layered hexagonal ZnO, held flat, with Ga substituted on 4.17% of cation sites and 2.08% of cation sites left vacant for charge compensation, zero stress, one Zn45Ga2O48 special quasirandom structure (SQS) / r2SCAN+rVV10 / average volume per cation 22.33 Å³ / c/a 1.301
aqueous [Cr(CH3N5)(OH)2(H2O)3]⁺, octahedral, quartet, ligand bound by 1 ring N, protonated at ring N; ligand, in any protonation state: 5-aminotetrazolate / ωB97M-V/SMD//B3LYP-D4 with 12 explicit outer waters / total charge on the outer waters from IAO population analysis 0.17 e
reaction AlH(CH3)2* → Al(CH3)2* + H* on Al-terminated γ-TiAl(110) precovered with 17.5 F per nm², A = 1.37 nm² / RPBE//rev-vdW-DF2 (remark: the surface itself rearranges; the layer has a lower arrangement that the search missed; the barrier may be too high, as the path starts above the reactants' lowest state; the layer rearranges into a higher form than its reference, and a lower one may exist; the search may have missed a lower arrangement of the layer; may include a further rebuilding of the surface) / activation energy of the reverse reaction from the separately adsorbed products 2.52 eV
hexagonal La2O3, carbon-for-lanthanum substitution, spin magnetic moments of 1 and 0 μB in charge states +2 and +1, respectively / HSE06 hybrid DFT (remark: the same atoms are lower as another defect; such energies were too low in their lab check) / vertical emission energy for radiative electron capture at charge state +2 3.07 eV
zinc-blende InP [F-43m], N on P's site next to S on P's site, charge +1, Cs symmetry, local vibrational mode: the 2nd highest of 3 / r2SCAN meta-GGA / harmonic vibrational frequency 434 cm^-1 / vibrational wavenumber in the harmonic approximation using a cell with 64 sites and a single k point 434 cm^-1 / harmonic vibrational frequency with the defect's ¹⁴N replaced by ¹⁵N 421 cm^-1
SiI bound to the Si-terminated (210) face of HfSi (unit cell with b < c < a) / optB88-vdW//rev-vdW-DF2 (remark: the same calculation in rev-vdW-DF2 missed its lab check; some starts fell apart, so it may be short-lived) / E_f [SiH4(g)/HI(g)/H2(g) reference] -1.52 eV
TiN(100) slab, bare before N was replaced by 2 O at 2.8 per nm², recoil ejection of O from the surface, primary knock-on atom O in the topmost position, 1 O–Ti bond to the slab, directed along the normal toward vacuum, 0.71 nm² cell, 0 K / r2SCAN molecular dynamics (remark: not checked against measurements) / estimated final outward KE of ejected O following a recoil of 8.519 eV 0.24 eV / estimated final outward KE of ejected O following a recoil of 10.73 eV 2.73 eV
strontium and tungsten co-doped Hf0.5Zr0.5O2, monoclinic P21/c polymorph, 3.12% and 3.12% of cation sites respectively, zero stress, one Hf15Zr15SrWO64 special quasirandom structure (SQS) / DFT (PBEsol) (remark: not checked against measurements) / ⟨ε∞⟩ 5.20
3-atom rhodium nucleus on the clean IrO2(110) surface, lowest-energy structure found, unreacted with the surface / r2SCAN+rVV10 (remark: this method missed its lab check; may include a change of the surface itself; a much lower form may have been missed; the heaped form may be barely stable, or a saddle; the thin slab distorts) / Eb = [n E_adatom/slab − E_cluster/slab − (n − 1) E_slab]/n 0.52 eV / single-atom removal energy, referenced to an isolated adatom on the surface 0.56 eV / formation energy per metal atom (reference: bulk metal) 1.31 eV / cohesive energy per atom of the adsorbed cluster, including its bonding to the surface, vs. free atoms (positive = bound) 4.48 eV
second activated complex formed when an aqueous HF2⁻ ion cleaves the germanium–oxygen bond of the GeO2 model compound Ge(OH)3-OGe(OH)3, 6 further explicit waters, etchant at 1 mol/L, associative path; at this point: H transfer / B3LYP-D4/C-PCM / Ge-O bond distance (bond to the leaving group) 1.967 Å / modulus of the imaginary frequency ωi 626 cm^-1
an extra Re atom in amorphous TiB2, relaxed from the largest voids, mean over sites / r2SCAN meta-GGA (remark: this method missed its lab check; a learned potential made the glass; the glass settled further at some sites; single hops understate the barrier to diffusion) / smallest single-jump activation barrier 2.33 eV / saddle-point solution energy of the lowest-barrier hop vs. bulk Re 1.95 eV
the aqueous cleavage of the Si-O bond of SiF3-OSn(OH)3 (a cluster model of a silicate of Sn) by HF2⁻, 3 further explicit waters, etchant at 1 mol/L, associative path / PBE0-D3(BJ)/SMD//B3LYP-D4 (remark: this method missed its lab check; includes the metal's uptake of water; the metal may hold too few waters; forms with a further bridge, which can be much lower, were left out) / G(reactant complex) − G(separated reactants) at 25 °C -41.6 kJ/mol / free energy of activation from the separated reactants to the first transition state at 25 °C (Si–F bond formation with 2 hydrogen transfers) -23.1 kJ/mol / ΔG of the first intermediate (adduct) vs. separated reactants at 25 °C -45.5 kJ/mol / free energy of the second transition state (2 hydrogen transfers) with respect to the isolated reactants at 25 °C -27.6 kJ/mol / free energy of intermediate 2 (an adduct) with respect to the isolated reactants at 25 °C -42.1 kJ/mol / third transition-state free energy at 25 °C for silicon–oxygen bond formation with hydrogen transfer, referenced to infinitely separated reactants -20.3 kJ/mol